Calculated properties

At the r²SCAN level, NaTi2O4 in Imm2 shows an enthalpy of formation of -3.0 eV atom⁻¹.
At the LDA level, In5H9 in I4mm (remark: doubtful: it includes the strain energy of another functional's geometry) shows an enthalpy of formation of 0.3 eV atom⁻¹.